Simulation summary

[LDA] Li/Sc co-substituted wurtzite ZnO with cation-site fractions of 8.33% Li and 8.33% Sc, stress-free, one quasi-random Zn40Li4Sc4O48 cell, single domain (remark: not checked against measurements): e33 = 1.30 C/m², e31 = -0.73 C/m², e15 = -0.47 C/m², substrate-clamped piezoelectric coefficient (e31,f) = -1.54 C/m²
[r²SCAN with spin–orbit coupling] YWC₂ (space group Pnma, orthorhombic), r2SCAN structure, axes b < a < c: ρλ along the a axis at constant λ = 35.5 ×10⁻¹⁶ Ω m², ρ₀λ product along b (constant mean free path approximation) = 17.2 ×10⁻¹⁶ Ω m², ρ₀λ product along c (constant mean free path approximation) = 22.1 ×10⁻¹⁶ Ω m², ρ·λ (constant-MFP model, with ρ taken as 3/Tr σ) = 22.8 ×10⁻¹⁶ Ω m²
[r²SCAN+rVV10//PBE0-D3(BJ)] gas-phase reaction Nb(CH3)3Cl2 → Nb(CH2)(CH3)Cl2 + CH4 (remark: not checked against measurements): enthalpy change for the reaction at 298 K = 44.1 kJ/mol
[scalar-relativistic ωB97M-V] an isolated pair of neutral Ca and Ta atoms, lowest electronic state found, head-on collision, by centre-of-mass energy (remark: not checked against measurements): distance of closest approach at 300 eV = 0.841 angstrom, distance of closest approach at 1000 eV = 0.608 angstrom, distance of closest approach at 3000 eV = 0.4332 angstrom
[LAK on r²SCAN geometries] amorphous In-Zn mixed oxide with a molar In-to-Zn ratio of 1:2, Zn atom (bonded to 5 O; 3.36 Å from the defect) at an O vacancy (charge +2; the missing O was bonded to 3 In and 2 Zn; nearest metals Zn at 2.2 Å, In at 2.4 Å, In at 2.4 Å, Zn at 2.4 Å and In at 2.6 Å) (remark: such values missed their lab check; a learned potential made the glass): ⁶⁷Zn NQCC (C_Q) = 17.5 MHz
[ωB97M-V//ωB97X-D3(BJ)] gaseous SnI⁻, triplet, anion of: tin monoiodide (remark: the singlet is spin-contaminated, so the true gap is probably about twice this): singlet energy relative to the triplet (without ZPE) = 0.19 eV
[rev-vdW-DF2 with HSE06 band edges] gallium antimonide (GaSb), phosphorus substitutional on gallium, with the pure elements as reservoirs (remark: an unsure finite-size correction; not checked against measurements): formation energy with the Fermi level at midgap = 1.85 eV, thermodynamically stable charge state at E_F = E_VBM + E_g/2 = 0.00 e
[r²SCAN] Sc at the Σ11 (113) symmetric tilt boundary about [11̄0] in fcc Ir, substituting for Ir, 8.16 solute atoms per nm²: d_min(Sc-Sc) = 2.72 angstrom, d_min(Sc-Ir) = 2.80 angstrom, scandium solute charge by Bader partitioning = 1.56 e, normal expansion relative to the clean grain boundary = 0.20 angstrom
[HSE06] interstitial H in a stack of amorphous HfO2 and amorphous SiO2 between TiN(001) electrodes with 1.7 more O per nm², 1.0 Å from the electrode's outer plane at interface 1 (with the amorphous HfO2), 8.6×10¹³ per cm² (remark: one site in one model): number of electrons transferred from the defect to the electrode (Bader) = 0.37, Bader effective charge of the H atom (negative = electrons gained) = 0.43 e
[transition-state theory on RPBE-D3(0) on r²SCAN+rVV10 geometries] single CO molecule on a suspended graphene membrane with one hydrogen-passivated pore (six atoms of one ring removed, 6 edge sites, one H per site) (remark: not checked against measurements; rough, by a factor of ten or more; no tunnelling): log10 of the crossing frequency in s⁻¹ through a single pore from the gas at 1 bar, 25 °C = -22.0, log10 of the crossing frequency in s⁻¹ through a single pore from the gas at 1 bar, 400 °C = -7.0
[G₀W₀@r²SCAN + r²SCAN relaxation energies] alpha-gallium oxide (space group R3̄c, rhombohedral), chlorine interstitial defect (remark: a lower state may be missing; an unsure finite-size correction; the host's gap may be too narrow; not converged with the cell's size; not checked against measurements): ε(+5/+3) − E_v = 1.21 eV
[HSE06 on r²SCAN geometries] amorphous In-Ga mixed oxide with a molar In-to-Ga ratio of 1:5, O atom (bonded to 1 In and 2 Ga; 3.02 Å from the defect) at an O vacancy holding one H (charge -1; as H on metal; the missing O was bonded to 3 Ga; nearest metals Ga at 1.9 Å, Ga at 2.0 Å, Ga at 2.6 Å, Ga at 3.2 Å and Ga at 3.4 Å) (remark: such values missed their lab check; a learned potential made the glass; metals trap two of the electrons, and in HSE06 such forms are almost never as stable as charge +1): electric quadrupole coupling constant C_Q of the O-17 nucleus = 5.66 MHz
[rev-vdW-DF2] interstitial nitrogen within the layer of free-standing single-layer 2H-MoSe₂ (remark: the same atoms are lower as another defect; not checked against measurements): neutral defect formation energy referenced to N₂ gas = 2.72 eV
[PBEsol] wurtzite AlN co-doped with Be on 2.08% of cation sites and O on 2.08% of anion sites, stress-free, one quasi-random Al47BeN47O cell (remark: the same calculation in r2SCAN+rVV10 missed its lab check): k_t² = 7.8 %
[dielectric-dependent range-separated hybrid r²SCAN] In on B's site beside an adatom of H in free-standing monolayer h-BN (remark: such values missed their lab check): ε(+1/0) − E_v = 0.90 eV, position of the +1/0 defect transition level relative to E_vac = -6.95 eV, ε(0/-1) − E_v = 4.25 eV, position of the 0/-1 defect transition level relative to E_vac = -3.59 eV
[r²SCAN ΔSCF on r²SCAN+rVV10 geometries] am-Al₂O₃ with a surface OH concentration of 7.2 per nm², C atom (bonded to 3 H and C) of intact adsorbed EtOH, coverage 0.90 per nm² (remark: not checked against measurements; one small patch, and a learned potential made the glass; the surface is metastable, as it has a lower form): core-level C 1s binding-energy shift (relative to C bonded to 3 H and C in gaseous EtOH) = -0.07 eV, initial-state part of the C 1s shift (relative to C bonded to 3 H and C in gaseous EtOH) = 0.89 eV, final-state (screening) part of the C 1s shift (relative to C bonded to 3 H and C in gaseous EtOH) = -0.96 eV
[rev-vdW-DF2] reaction Cu(hfac)2* → Cu(hfac)* + hfac* on Al-terminated θ-CuAl2(001) precovered with 2.7 C2H5 per nm², 1.83 nm² cell, hfac: hexafluoroacetylacetonate (remark: the surface itself rearranges; DFT didn't follow the whole path): Cu-O separation at the saddle point for the dissociating bond = 2.65 angstrom, ν‡ (magnitude of the imaginary frequency, fixed slab) = 48 cm⁻¹, net charge on the adsorbate at the saddle point (Bader partitioning) = -5.36 e, ΔE_ZPE‡ for the forward reaction = -0.02 eV
[r²SCAN+rVV10] perovskite-phase CaZrO₃, (001) film at +1% biaxial strain, space group P21/m (remark: not checked against measurements): Zr-site ECoN = 6, largest deviation of Zr from its ideal lattice site = 0.00 angstrom, largest deviation of O from its ideal lattice site = 0.64 angstrom
[RPBE//rev-vdW-DF2] surface reaction CHNH_ads → HCN_ads + H_ads on single-crystal Mo(110) (remark: not checked against measurements): reaction energy relative to isolated adsorbed species, without coadsorbate interactions = -0.64 eV
[r²SCAN] amorphous oxide with a metal composition of In:Ga:Zn = 4:2:3, O atom (bonded to 2 In and 1 Ga; 3.88 Å from the defect) at an O vacancy holding one H (charge -1; as H on metal; the missing O was bonded to 1 In, 1 Ga and 1 Zn; nearest metals Ga at 1.4 Å, In at 1.8 Å, Zn at 2.2 Å, In at 3.2 Å and Zn at 3.3 Å) (remark: such values missed their lab check; a learned potential made the glass; it may ionize in a larger cell; metals trap two of the electrons, and in HSE06 such forms are almost never as stable as charge +1; the sign means little, as η is near 1): electric quadrupole coupling constant C_Q of the O-17 nucleus = -3.95 MHz, EFG asymmetry parameter η = 0.94
[LC-ωPBE-D3(BJ)/SMD//B3LYP-D4] Ga–O bond cleavage in GaF₂(H₂O)-OGa(OH)₂(H₂O) (a cluster model of Ga₂O₃) by H₃PO₄ in aqueous solution, 3 further explicit waters, etchant at 1 mol/L, a path on which the metal first binds the new group (remark: this method missed its lab check; includes the metal's uptake of water; the metal may hold too few waters; forms with a further bridge, which can be much lower, were left out): relative Gibbs energy of the pre-reactive complex (25 °C, separated reactants as zero) = -19.8 kJ/mol, Gibbs free energy of the first transition state (Ga-O bond formation) relative to the separated reactants at 25 °C = 6.4 kJ/mol, ΔG of the first intermediate (bond unbroken, new non-aqua ligand on the metal) vs. separated reactants at 25 °C = -22.2 kJ/mol, ΔG(separated reactants → TS2) at 25 °C with 3 H transfers in TS2 = -17.2 kJ/mol, relative Gibbs energy ΔG of INT2 (bond uncleaved, incoming non-water group bound to the metal, 25 °C, separated reactants as zero) = -48.5 kJ/mol, Gibbs energy ΔG of the Ga–O bond-breaking transition state TS3 at 25 °C referenced to infinitely separated reactants = -7.6 kJ/mol
[r²SCAN] RuTi (space group Pm-3m), Al migration by the vacancy mechanism, on Ru's site, paired with a vacancy of Ru (remark: a structure wasn't relaxed in its final electronic state): net Bader charge of the Al atom in the transition state = -0.10 e, μ(Al) at the transition state = 0.0 μB, relaxation volume at the saddle point = 4.0 Å^3, minimum Al-Ti distance at the transition state = 2.68 angstrom, minimum Al-Ru distance at the transition state = 2.97 angstrom
[transition-state theory on r²SCAN+rVV10] bare W(110) surface, tris(tert-butoxy)(hydroxy)silane adsorbed, 1.13 nm² cell (remark: crowded by its periodic images; the adsorbed molecule has a nearly broken bond): Arrhenius desorption activation energy of the intact molecule at 250 °C = 2.09 eV, log10(A_des / s⁻¹) for molecular desorption at 250 °C = 20.9, log10 of the first-order rate constant for molecular desorption in s⁻¹ at 150 °C = -3.9, log10 of the first-order rate constant for molecular desorption in s⁻¹ at 250 °C = 0.8, log10 of the first-order rate constant for molecular desorption in s⁻¹ at 350 °C = 4.0, log10 of the first-order rate constant for molecular desorption in s⁻¹ at 450 °C = 6.3
[r²SCAN] rhodium (Rh) (space group Fm3̄m, cubic), free-standing (100) slab, 1.14 nm thick,, 6 atomic layers, with 6.9 O atoms/nm² adsorbed in an ordered layer on the top face (remark: this method missed its lab check on elements' work functions): WF (avg. of top and bottom faces) = 5.46 eV
[RPBE//PBE0-D3(BJ)] gas-phase reaction TaCp(CO)4 → Ta(CO)4 + Cp (remark: not checked against measurements): enthalpy change for the reaction at 298 K = 412.9 kJ/mol
[HSE06-D3(BJ)//r²SCAN+rVV10] a-AlF₃, reaction Al(NMe2)* + F* + HNMe2(g) → Al(NMe2)2* + HF(g) at a top Al atom (originally bonded to 5 F), 1.39 nm² cell (remark: not checked against measurements; one site of one small amorphous model): energy of reaction for ligand uptake = 0.60 eV
[BEEF-vdW on rev-vdW-DF2 geometries] (001) face of bare monoclinic WO₃, ordered monolayer of the phosphonic acid C6H7O3P (R-PO(OH)2 → RPO3H* + H*, R = phenyl, H* on a surface anion) (remark: this kind of calculation missed its lab check; at one density or more, protons moved, so the layer isn't quite the equation's product): surface density that minimises the energy per molecule, of the two values 1.84 and 3.69 = 1.84 molecules/nm²
[PBEsol ΔSCF on r²SCAN+rVV10 geometries] amorphous InGaZnO4 with 6.9 OH per nm², surface Zn atom (bonded to 4 O; 1.1 Å below the adsorbate-free surface's top heavy atom) beside intact adsorbed TiCl4, coverage 0.86 per nm² (remark: its lab check passed, but had no case like this; one small patch, and a learned potential made the glass; the surface is metastable, as it has a lower form; a bond of the surface opens): Zn 2p3/2 BE shift from the substrate signal = 0.89 eV
[PBE0-D3(BJ)/SMD//B3LYP-D4] the aqueous cleavage of the Si-O bond of Si(OSiH3)3-OH (a cluster model of SiO2) by HF2⁻, 3 further explicit waters, etchant at 1 mol/L, associative path (remark: this method missed its lab check): relative Gibbs energy of the pre-reactive complex (25 °C, separated reactants as zero) = 22.4 kJ/mol, free energy of activation from the separated reactants to the first transition state at 25 °C (Si–F bond formation with 2 hydrogen transfers) = 55.2 kJ/mol, G(first intermediate, adduct) − G(separated reactants) at 25 °C = 38.3 kJ/mol, ΔG(separated reactants → TS2) at 25 °C with 2 H transfers in TS2 = 48.4 kJ/mol, Gibbs free energy change from the separated reactants to the second intermediate, an adduct, at 25 °C = 40.2 kJ/mol, Gibbs energy ΔG of the Si–O bond-breaking transition state TS3 at 25 °C referenced to infinitely separated reactants = 56.4 kJ/mol
[r²SCAN + Boltzmann transport with a constant mean free path] TlCu4Se3 (space group P4/mmm), r2SCAN structure (remark: this method missed its lab check; the mean Hall coefficient's sign depends on the scattering that is assumed; so anisotropic that a polycrystal's value can lie far from the mean): low-field Hall coefficient R_0 for H ∥ a at T = 295 K = 3.32 ×10⁻¹⁰ m³/C, low-field ordinary Hall coefficient R_H at 295 K for B ∥ c = 8.38 ×10⁻¹⁰ m³/C, direction-averaged initial slope dρ_H/dB of the ordinary Hall resistivity at 295 K (negative if electron-like) = 5.01 ×10⁻¹⁰ m³/C
[ωB97M-V//r²SCAN+rVV10] CO₂ on the Si(100)-(2×1):H surface, one H on every dimer atom, coverage 0.85 per nm², intact (remark: not checked against measurements; at best metastable, as a reacted form is lower in r2SCAN+rVV10): ΔE_ads (negative means binding) = -0.20 eV
[RPBE] diffusion of the Rh self-interstitial along the coincidence interface of RhAl(110) with O-terminated α-quartz SiO2(0001), matched at 10:6 surface cells, rotated by 0°, SiO2 strained by 0.9% and -1.1% (remark: the same calculation in r2SCAN missed its lab check; an idealized interface; metastable, as the host can rebuild around the defect; not relaxed in its magnetic state): energy barrier to migration along [11̄0] = 2.04 eV, minimum migration barrier over directions, relative to the bulk value = 1.56 eV, migration barrier in the easiest direction minus the bulk's, plus the segregation energy = -3.94 eV